{"compound": "Ni7Zn3", "space_group": "C2/m", "system": "(010) surface, 5.4 Å film", "method": "r2SCAN meta-GGA", "remark": "doubtful", "γ_surf [J m-2]": 2.09}
{"compound": "ordered In₀.₇₅Al₀.₂₅N", "space_group": "R3̄m, No. 166", "system": "(112̄0) slab, t_film = 4.8 Å", "method": "r²SCAN+rVV10", "γ_surf [J m-2]": 2.27}
{"compound": "HfS", "space_group": "I4₁md, No. 109", "system": "(100) slab, t_film = 11.8 Å", "method": "DFT (PBEsol)", "γ_surf [J m-2]": 1.88}
{"compound": "Cu₄Ag", "space_group": "I4/mmm, No. 139", "system": "(110) slab, t_film = 7.5 Å", "method": "r²SCAN+D4", "γ_surf [J m-2]": 1.71}